| Formula | Symmetry | Case | Functional | Remark | Result |
|---|---|---|---|---|---|
| monoclinic HfO₂ | P2₁/c, no. 14 | (V_O + V_O) complex, charge 0, on the O site with 4 Hf at 2.14 to 2.25 Å, atom: Hf with 5 O at 2.04 to 2.21 Å, 2.2 Å from the defect | HSE06 ΔSCF on r²SCAN geometries | such values missed their lab check, which had only other elements; the frozen core may make Hf's shifts 10 to 20% too large | Hf 4f core-electron binding energy shift (ΔCEBE) relative to the pristine lattice -1.03 eV |
| gas-phase ion-pair formation e⁻ + AlMe3(PH3) → AlMe3⁻ + PH3⁺ + e⁻ | - | - | r²SCAN-D4//ωB97X-D3(BJ) | not checked against measurements | 0 K thermochemical threshold energy 10.06 eV |
| clean GaN(101̄0) with its in-plane lattice constants changed by −3.0% | - | neutral O atom on N's site, 1.24 nm² cell | r²SCAN+rVV10 | this method missed its lab check; includes a rearrangement of the surface; the reference has a trapped carrier, so it depends on that one's depth | ΔE_seg(L6→L2), negative for favourable segregation -0.55 eV |
| anatase TiO₂ supercell of 8 formula units containing 1 substitutional Be (Ti site) and 1 interstitial Be | - | lowest arrangement found, stress-free, space group P1, the ideal anatase cell's axes a ≤ b | DFT (LDA) | not checked against measurements; the cell is polar, so this may be a frozen ferroelectric's response; includes local shifts around the defects | ionic contribution to the polarization based on formal charges 17.7 μC/cm2 |
| bare tungsten(110) | - | reaction HfCp2Me2 → Hf(C5H5)2Me* + Me* (HfCp2Me2 = bis(cyclopentadienyl)dimethylhafnium), 1.13 nm² cell | r²SCAN+rVV10 | - | lower bound on the magnitude of the imaginary vibrational frequency at the transition state 61 1/cm; ZPE correction to E_TS (reference: separated reactants) -0.18 eV |
| amorphous InGaZnO4 of low density (5.53 g/cm³) | - | O atom (bonded to 3 In and 1 Zn; 3.99 Å from the defect) at interstitial H (charge -1; as a hydroxyl; nearest metals Ga at 2.4 Å, Zn at 2.5 Å, Zn at 2.5 Å, Zn at 2.9 Å and Ga at 3.1 Å) | LAK on r²SCAN geometries | such values missed their lab check; a learned potential made the glass; it may ionize in a larger cell; metals trap two of the electrons, and in HSE06 such forms are almost never as stable as charge +1; includes a lasting rearrangement of the glass | ¹⁷O quadrupole coupling constant (C_Q) 2.08 MHz |
| interstitial molecular N₂ in amorphous gallium zinc oxide (Ga:Zn = 2:1) | - | at a site beside a void where it rests at charge 0 as an N2 molecule, with N bonded to no metal, and N bonded to Zn at 2.34 Å, Fermi level at the conduction band minimum, against N2 gas | DD-PBE0 | a learned potential made the glass; not checked against measurements; without dispersion; one site in one model | energy of formation for charge state 0 0.86 eV |
| amorphous oxide of In and Zn in the atomic ratio 1:3 | - | In atom (bonded to 5 O; 3.72 Å from the defect) at an O vacancy holding two H (charge +2; as one H on metal and a hydroxyl; the missing O was bonded to 1 In and 3 Zn; nearest metals Zn at 1.9 Å, Zn at 1.9 Å, In at 2.4 Å, Zn at 2.5 Å and Zn at 3.0 Å) | HSE06 on r²SCAN geometries | such values missed their lab check, which had only other elements; a learned potential made the glass; the sign means little, as η is near 1 | C_Q (e²qQ/h) of ¹¹⁵In 284 MHz |
| thiophene adsorbed on diamond(100)-(2×1), with one H on each dimer atom | - | coverage 0.99 per nm², intact | r²SCAN+rVV10 | - | E_def,surf 0.00 eV; adsorbate distortion energy 0.00 eV; interaction energy between the deformed adsorbate and the deformed surface -0.37 eV; nonlocal dispersion component of E_ads -0.28 eV |
| amorphous Si₃N₄ film surface with NH₂ and NH site densities of 4.3 and 4.3 nm⁻², respectively | - | reaction N-H* + Ru(EtCp)2 → N-Ru(EtCp)* + EtCpH (Ru(EtCp)2 = bis(ethylcyclopentadienyl)ruthenium) at a full inhibitor layer of butyltrihydroxysilane (bound by Si(nBu)(OH)3 + NH2* → SiC4H11O3* + NH3; 3.4 per nm²), 1.16 nm² cell | rev-vdW-DF2//r²SCAN+rVV10 | not checked against measurements; from a constrained structure, not a true saddle; its edge-sharing tetrahedra may be unusually reactive; one patch of a glass that a learned potential made; the slab has a lower form | apparent barrier (transition state vs. separated reactants) 5.74 eV; activation barrier relative to the adsorbed state 6.61 eV; transition-state destabilization by the inhibitor (positive if raised), inhibited minus uninhibited surface at their respective best sites 4.12 eV |
| reaction RuCp2(g) + 5 H2(g) → Ru(s) + 5 C2H4(g) | - | - | rev-vdW-DF2 | this method missed its lab check, putting depositions too far uphill | ΔE_rxn (electronic) -0.20 eV; reaction free energy at 200 °C with each gas at 1 bar 0.21 eV; reaction free energy at 300 °C with each gas at 1 bar 0.16 eV; reaction free energy at 400 °C with each gas at 1 bar 0.12 eV |
| LuPdGa | Pnma, no. 62 | r2SCAN structure, axes b < a < c | LAK | - | ballistic-limit conductance per cross-sectional area, current crossing the (111) plane 0.570 ×10¹⁵ S/m² |
| single Ir adatom at an Ti-substituted B-type step of Ir(111), with every second edge atom replaced by Ti | - | - | transition-state theory on RPBE with r²SCAN+rVV10's prefactor | the same calculation in r2SCAN+rVV10 missed its lab check on barriers; the adatom is metastable, as it's lower once it enters or rearranges the surface; the added element's arrangement is assumed | terrace site-to-site jump frequency per path at 25 °C 400000 s⁻¹; terrace site-to-site jump frequency per path at 100 °C 9.4e+06 s⁻¹; terrace site-to-site jump frequency per path at 250 °C 3.4e+08 s⁻¹; terrace site-to-site jump frequency per path at 400 °C 2.5e+09 s⁻¹ |
| gas-phase dissociation OSiMe3⁺ (rearranged) → Si(O)Me2⁺ + CH3 | - | parent molecule: trimethylsiloxyl radical | ωB97M-V//ωB97X-D3(BJ) | not checked against measurements | dissociation energy D_0 4.54 eV |
| Si₃Ge:B (P-4m2, [B] = 2.5×10²⁰ cm⁻³, 0.694% of Si sites) | - | ordered alloy, periodic array of neutral dopants, site beside 4 Si, at the undoped r2SCAN lattice, site symmetry -42m, no spin-orbit coupling | LAK on r²SCAN geometries | not checked against measurements; another form is close in energy, and other methods may prefer it | ε_v − ε_F 0.144 eV; E_CBM − E_F 1.049 eV |
| zincite (ZnO) | - | Ruᵢ defect | DFT-r2SCAN | this charge state isn't settled | net atomic charge of Ru from Bader analysis, defect charge state +4 1.70 e; net atomic charge of Ru from Bader analysis, defect charge state +3 1.33 e; net atomic charge of Ru from Bader analysis, defect charge state +2 0.95 e; net atomic charge of Ru from Bader analysis, defect charge state +1 0.67 e; net atomic charge of Ru from Bader analysis, defect charge state 0 0.32 e |
| gaseous BH2(OMe) | - | name: methoxyborane | PBE0-D3(BJ)//ωB97X-D3(BJ) | not checked against measurements | vertical IP 11.14 eV; AIE 10.10 eV |
| benzotriazole adsorbed on bare α-Al2O3(0001) | - | coverage 0.73 per nm², intact | ωB97M-V//r²SCAN+rVV10 | - | E_ad (negative values indicate attraction to the surface) -1.96 eV |
| reaction Al(acac)(CH3)* → Al(acac)* + CH3* on Al/Rh-terminated RhAl(110) | - | acac: acetylacetonate | rev-vdW-DF2 | this method missed its lab check | activation energy (E_a) relative to the adsorbed reactant state 1.14 eV |
| gas-phase dissociative ionization e⁻ + TiMe2 → TiMe + CH3⁺ + 2 e⁻ | - | - | CCSD(T)//ωB97X-D3(BJ) | not checked against measurements | 0 K thermochemical threshold energy 12.61 eV |
| gas-phase fragmentation of the rearranged PbO₂⁺ cation to O⁺ and neutral PbO | - | - | ωB97M-V//ωB97X-D3(BJ) | not checked against measurements; unsure, as CCSD(T) disagrees | dissociation energy D_0 8.29 eV |
| clean (110) surface of molybdenum | - | C atom (in C3H7Si; bonded to 3 H and C) of reacted Si(nPr)Cl3 (split into C3H7Si (on Mo) and 3 × Cl (on Mo)), coverage 0.89 per nm² | RPBE ΔSCF on r²SCAN+rVV10 geometries | its lab check passed, but had no case like this; other products may be lower; the hole is probably overscreened in this small cell; a charge-transfer final state, so the main line may lie higher | E_B(C 1s) (E_F = 0, calibrated to one experimental line) 285.25 eV |
| amorphous In-Ga-Zn oxide (In:Ga:Zn = 4:2:3) | - | O atom (bonded to 3 In and 1 Zn; 3.81 Å from the defect) at an O vacancy (charge 0; the missing O was bonded to 1 In, 1 Ga and 1 Zn; nearest metals Ga at 1.6 Å, Zn at 1.7 Å, In at 2.3 Å, In at 3.0 Å and Zn at 3.1 Å) | DFT-r2SCAN | such values missed their lab check; a learned potential made the glass | ¹⁷O quadrupole coupling constant (C_Q) 4.17 MHz; electric-field-gradient (EFG) asymmetry η 0.14 |
| aqueous oxidation of the Si-Si bond of Si(OH)-Si under the dimer of a nine-atom cage cut from Si(100) and capped with H (a cluster model of silicon) by peracetic acid | - | 3 further explicit waters, etchant at 1 mol/L, multistep oxidation | ωB97M-V/SMD//B3LYP-D4 | this method missed its lab check | Gibbs free energy barrier at 25 °C (largest rise from the reactants or any preceding minimum) 78.4 kJ/mol; log10 k (Eyring, per bond, k in s⁻¹, 25 °C, 1 M etchant) -0.9; log10 k_Eyring (second order, per bond, k in L mol⁻¹ s⁻¹, dilute limit, 25 °C) -0.9 |
| COOH adsorbed on the Rh(211) surface | - | - | rev-vdW-DF2 | this method missed its lab check | formation energy E_f with respect to gaseous H₂O, CH₄ and H₂ 0.97 eV |
| amorphous In-Ga-Zn-O (In:Ga:Zn = 2:2:1) | - | O atom (bonded to 1 In, 1 Ga and 1 Zn at 1.84 to 2.09 Å), defect-free, quenched sample 5 | DFT-r2SCAN | such values missed their lab check; a learned potential made the glass | ¹⁷O quadrupole coupling constant (C_Q) 4.70 MHz; electric-field-gradient (EFG) asymmetry η 0.44 |
| Si dangling bond back-bonded to three N atoms near the interface of Si₃N₄ on the polar faces of Al₀.₂₅Ga₀.₇₅N | - | 1.0 Å into the amorphous Si3N4 from interface 2, the N face, (000-1), of Al0.25Ga0.75N against Si3N4, total charge 0, reaction: Si• + H2O → Si-OH + H | r²SCAN + harmonic transition-state theory | one path at one site in one model; the released atom ends up bonded, not free; only H's modes are counted; no tunnelling; not checked against measurements | H/D KIE for the forward step at 125 °C 4.5; H/D KIE for the forward step at 400 °C 2.6; hydrogen-to-deuterium isotope effect on the backward reaction rate at 125 °C 2.3; hydrogen-to-deuterium isotope effect on the backward reaction rate at 400 °C 1.7 |
| gas-phase dissociative ionization e⁻ + HfMe3 → HfMe2⁺ + CH3 + 2 e⁻ | - | - | CCSD(T)//ωB97X-D3(BJ) | not checked against measurements | 0 K thermochemical threshold energy 9.52 eV |
| H(ads) on bare Pd(111), atomic adsorption | - | coverage 0.95 per nm² | r²SCAN+rVV10 | - | Bader charge on the adsorbate (net, positive for electron loss) -0.11 e; work function change upon adsorption 0.01 eV; magnitude of the net Hirshfeld spin moment on the adsorbate 0.00 μB |
| CuAu-ordered Ga₀.₅Al₀.₅As | - | Mg_Ga defect, an ordered alloy | DFT-HSE06 | not checked against measurements | most positive stable charge 0.00 e; lowest stable charge state q -1 e |
| (101) surface of α-cristobalite SiO₂ with 4.9 Q³ silanols/nm² | - | band of the antisymmetric C-H stretch of CH3 bonded to N (the higher in wavenumber of 2 such; one mode per cell) at the reacting site after the step O-Hf(C5H5)(NMe2)2* → O-HfH(C5H5)(NMe2)* + MeN=CH2 (earlier: HfCp(NMe2)3 binds at O-H and loses NMe2 as HNMe2), 1.6 nm² cell | r²SCAN+rVV10 | such values missed their lab check in r2SCAN+rVV10; the product may have lower forms | ν̃_harm 3110 1/cm; anharmonic wavenumber estimated from a Morse potential 2975 1/cm; harmonic frequency with H replaced by D 2300 1/cm |
| GaCl₃ adsorbed on the clean Cu(111) surface | - | coverage 1.14 per nm², reacted: split into GaCl (on Cu) and 2 × Cl (on Cu), 2 Ga-Cl bonds opened | vdW-DF2 | - | shortest bond from adsorbate Ga to surface Cu 2.55 angstrom |